First-principles data

Q: What does HSE06 hybrid DFT give for a (100) film of BaCoSi2 (about 10 Å thick (on the ordered crystal's own axes))?
A: The DOS within ~0.2 eV of E_F is 0.440 states/eV per atom.